{"formula": "tetragonal TiTaCN", "sg": "P4/mmm", "xc": "PBE", "E_form [eV per atom]": -1.07}
{"formula": "orthorhombic MnFeNi₂", "sg": "Pmmm", "case": "(001) biaxial strain, ε = -3.6%", "xc": "SevenNet-l3i5 (machine-learned potential)", "strain-induced change in total energy [meV/atom]": 28.96, "mean in-plane normal stress in the tension-positive convention [GPa]": -12.02}
{"formula": "trigonal TiSiC₂", "sg": "P3m1", "case": "(0001) biaxial strain, ε = -1%", "xc": "PBEsol", "hole effective mass m_h* harmonically averaged over directions [mₑ]": 0.702, "strain-induced change in total energy [meV/atom]": 2.940, "mean in-plane normal stress in the tension-positive convention [GPa]": -4.062}
{"formula": "orthorhombic BaSrSnTiO₆", "sg": "Pmmm", "xc": "rigid-ion Morse (force field)", "softest optical mode frequency at q = 0 (negative if unstable) [cm^-1]": 102.3}